DFT results

Q: What does HSE06@PBE give for orthorhombic Zr2HfPb3O9 (Cmmm, #65)?
A: The theoretical E_g is 3.5 eV.

Q: What does GW (G0W0 from PBE) give for monoclinic ZnPb2S2Se (Cm, #8) (remark: doubtful: the cell's symmetry or starting geometry may have kept it from a lower structure)?
A: The theoretical E_g is 0.8 eV.

Task: estimate the GW (G0W0 from PBE) result for tetragonal TiHf2SiO8 (I-4m2, #119).
Answer: theoretical E_g 6.1 eV

Task: estimate the HSE06+D3(BJ) result for hexagonal VBaS3 (P63/mmc, #194).
Answer: theoretical E_g 0.0 eV